[r²SCAN] TiCrLa₃N₆ in Cm: density = 6.38 g/cm³, cohesive energy = 5.85 eV/atom, states at Fermi level = 0.21 per eV per atom
[r²SCAN] Sn₈Pd₉NiHf₇Sc in R3m: formation energy = -0.71 eV/atom